Calculations on Hf2Zr4Ga3O3 in P1 with r²SCAN yield a mean nearest-neighbour (NN) distance of zirconium for a coordination number of 3 of 2.334 Å.